Calculated properties

Crystal & Space group & Method & Remark & Magnetic moment [Bohr magnetons per atom] \\
\hline
Fe2Al5Ge3 & P3m1 & DFT-r2SCAN & the magnetic order is undecided & 0.12 \\